near-interface Si dangling bond with three O back-bonds at SiO₂/Si(110), 4.3 Å into the amorphous SiO2 from interface 2, total charge 0, reaction: Si-H + HCl → Si-Cl + H2 | HISS + transition-state theory with a kT/h prefactor (remark: one path at one site in one model; not checked against measurements) | log10 of the zero-point-corrected reverse rate per second (at 125 °C): -21.6 | log10 of the zero-point-corrected reverse rate per second (at 400 °C): -7.3
a Si dangling bond (backed by two Si and one Ge) near the interface of SiO2 on Si0.75Ge0.25(110) strained to Si, 0.8 Å into the Si0.75Ge0.25 from interface 2, total charge 0, reaction: Si• + H2O → Si-OH + H | HISS + transition-state theory with a kT/h prefactor (remark: one path at one site in one model; the bonds that change differ from those named; the released atom ends up bonded, not free; an end point may not be fully relaxed; not checked against measurements) | log10 of the zero-point-corrected reverse rate per second (at 125 °C): 7.1 | log10 of the zero-point-corrected reverse rate per second (at 400 °C): 9.7